## CaTi2O5 [Pmmn]
r²SCAN+rVV10 results
D_calc: 3.58 g/cm3
formation energy ΔE_cp relative to the most competing phases: 36 meV per atom
atomization energy per atom: 6.71 eV per atom

## Cu2TiO3 [Cmc21]
DFT-r2SCAN results
D_calc: 4.50 g/cm3
formation energy ΔE_cp relative to the most competing phases: 147 meV per atom
atomization energy per atom: 5.27 eV per atom

## CaBeGe [P-6m2]
DFT-r2SCAN results
D_calc: 3.46 g/cm3
formation energy ΔE_cp relative to the most competing phases: 34 meV per atom
atomization energy per atom: 3.73 eV per atom
total DOS at the Fermi energy: 0.34 per eV per atom

## ScMoO4 [Pbcn]
r²SCAN+U results
D_calc: 4.92 g/cm3
formation energy ΔE_cp relative to the most competing phases: 37 meV per atom

## gadolinium orthoferrite perovskite
r²SCAN+U results
D_calc: 7.51 g/cm3
formation energy ΔE_cp relative to the most competing phases: -17 meV per atom
experimental value: density = 7.52 g/cm³ (orthorhombic perovskite)

## RbThF5 [C2/c]
DFT-r2SCAN results
D_calc: 5.54 g/cm3
formation energy ΔE_cp relative to the most competing phases: 20 meV per atom
atomization energy per atom: 5.64 eV per atom

## tetragonal aluminum selenide [#109]
r²SCAN+rVV10 results
D_calc: 3.55 g/cm3
atomization energy per atom: 4.09 eV per atom
experimental value: Al2Se3 (phase not stated): cohesive energy = 3.93 eV per atom (heats of formation); Al2Se3 (α): density = 3.91 g/cm³

## orthorhombic NaSi2P3 [#36]
r²SCAN+rVV10 results
D_calc: 2.30 g/cm3
atomization energy per atom: 3.84 eV per atom

## BaBi2O(BO3)2 [P63/m]
r²SCAN+rVV10 results
D_calc: 6.97 g/cm3
formation energy ΔE_cp relative to the most competing phases: 33 meV per atom
atomization energy per atom: 5.58 eV per atom

## rhombohedral Ba4Sr8Ca [#166]
r²SCAN+rVV10 results
D_calc: 2.95 g/cm3
formation energy ΔE_cp relative to the most competing phases: 31 meV per atom
atomization energy per atom: 2.04 eV per atom
total DOS at the Fermi energy: 1.18 per eV per atom

## monoclinic Ti2VTe4 [#12]
r²SCAN+rVV10 results
D_calc: 6.36 g/cm3
formation energy ΔE_cp relative to the most competing phases: -16 meV per atom
atomization energy per atom: 4.36 eV per atom
total DOS at the Fermi energy: 0.21 per eV per atom

## MgNi4O8 [R-3m]
r²SCAN+U results
D_calc: 4.81 g/cm3
formation energy ΔE_cp relative to the most competing phases: 57 meV per atom

## alpha-tungsten monoboride
DFT-PBEsol results
D_calc: 15.76 g/cm3
formation energy ΔE_cp relative to the most competing phases: -81 meV per atom
total DOS at the Fermi energy: 0.30 per eV per atom
experimental value: density = 16 g/cm³ (α, tetragonal, theoretical density)

## orthorhombic magnesium orthovanadate [#64]
DFT-r2SCAN results
D_calc: 3.52 g/cm3
formation energy ΔE_cp relative to the most competing phases: -28 meV per atom
atomization energy per atom: 5.70 eV per atom
experimental value: density = 3.473 g/cm³ (orthorhombic, calculated from unit cell, X-ray)

## tetragonal Li2PbGeS4 [#121]
DFT-r2SCAN results
D_calc: 4.18 g/cm3
formation energy ΔE_cp relative to the most competing phases: -14 meV per atom
atomization energy per atom: 3.66 eV per atom
experimental value: density = 4.244 g/cm³ (tetragonal, 173 K, calculated from X-ray cell)

## Sr2Hf7O16 [R-3]
r²SCAN+rVV10 results
D_calc: 8.99 g/cm3
formation energy ΔE_cp relative to the most competing phases: 6 meV per atom
atomization energy per atom: 7.65 eV per atom

## YCrB4 [Pbam]
DFT-PBEsol results
D_calc: 5.35 g/cm3
formation energy ΔE_cp relative to the most competing phases: -86 meV per atom
experimental value: density = 5.14 g/cm³ (YCrB4 type)

## orthorhombic dysprosium aluminate
PBE0 results
D_calc: 7.79 g/cm3
formation energy ΔE_cp relative to the most competing phases: -1 meV per atom
experimental value: density = 7.702 g/cm³ (perovskite, from unit-cell volume)

## cubic potassium magnesium hydride [#221]
r²SCAN+rVV10 results
D_calc: 1.75 g/cm3
formation energy ΔE_cp relative to the most competing phases: -19 meV per atom
atomization energy per atom: 2.33 eV per atom

## rhombohedral platinum sesquisulfide [#166]
r²SCAN+D4 results
D_calc: 8.89 g/cm3
formation energy ΔE_cp relative to the most competing phases: 86 meV per atom
total DOS at the Fermi energy: 0.20 per eV per atom

## orthorhombic Ag3SbS4 [#31]
DFT-r2SCAN results
D_calc: 4.91 g/cm3
formation energy ΔE_cp relative to the most competing phases: 11 meV per atom
atomization energy per atom: 3.04 eV per atom

## HoPtIn [P-62m]
DFT-r2SCAN results
D_calc: 12.34 g/cm3
formation energy ΔE_cp relative to the most competing phases: -66 meV per atom
total DOS at the Fermi energy: 0.78 per eV per atom

## BaPuO3 [Pnma]
DFT-r2SCAN results
D_calc: 8.47 g/cm3
formation energy ΔE_cp relative to the most competing phases: -25 meV per atom
atomization energy per atom: 6.10 eV per atom
experimental value: BaPuO3 (perovskite type): density = 8.385 g/cm³ (X-ray cell volume)

## monoclinic Li2ZnSnS4 [#7]
DFT-r2SCAN results
D_calc: 3.16 g/cm3
formation energy ΔE_cp relative to the most competing phases: -23 meV per atom
atomization energy per atom: 3.50 eV per atom
experimental value: Li2ZnSnS4 (phase not stated): density = 3.173 g/cm³ (calculated from X-ray cell)

## orthorhombic BaY2CoO5 [#44]
r²SCAN+U results
D_calc: 6.05 g/cm3

## orthorhombic ScFe10Si2 [#71]
DFT-r2SCAN results
D_calc: 6.74 g/cm3
formation energy ΔE_cp relative to the most competing phases: 32 meV per atom
atomization energy per atom: 4.81 eV per atom
total DOS at the Fermi energy: 0.54 per eV per atom

## triclinic K4Pd(PO4)2 [#2]
r²SCAN+rVV10 results
D_calc: 3.46 g/cm3
formation energy ΔE_cp relative to the most competing phases: 10 meV per atom
atomization energy per atom: 4.75 eV per atom

## huntite-type neodymium ferroborate
r²SCAN+U results
D_calc: 4.45 g/cm3
formation energy ΔE_cp relative to the most competing phases: 15 meV per atom

## orthorhombic Hf3GeN [#63]
DFT-r2SCAN results
D_calc: 12.82 g/cm3
formation energy ΔE_cp relative to the most competing phases: -19 meV per atom
atomization energy per atom: 6.77 eV per atom
total DOS at the Fermi energy: 0.40 per eV per atom

## orthorhombic BaAu2SiSe4 [#23]
r²SCAN+rVV10 results
D_calc: 6.74 g/cm3
formation energy ΔE_cp relative to the most competing phases: 26 meV per atom
atomization energy per atom: 4.03 eV per atom

## monoclinic RePO5 [#15]
DFT-r2SCAN results
D_calc: 4.83 g/cm3
formation energy ΔE_cp relative to the most competing phases: 0 meV per atom
atomization energy per atom: 5.55 eV per atom

## tetragonal LaCoGe3 [#107]
DFT-r2SCAN results
D_calc: 7.39 g/cm3
formation energy ΔE_cp relative to the most competing phases: -42 meV per atom
total DOS at the Fermi energy: 0.36 per eV per atom